Computed values

Task: estimate the HSE12 result for ZrO2 in P42/nmc.
Answer: computed Eg 6.2 eV
Experiment gives it a band gap of 5.8 eV (tetragonal).

Task: estimate the SevenNet-0 (machine-learned potential) result for HfNiBi in F-43m ((110) plane strained biaxially by -3%).
Answer: lowest zone-center optical phonon frequency (negative if imaginary) 117.9 cm⁻¹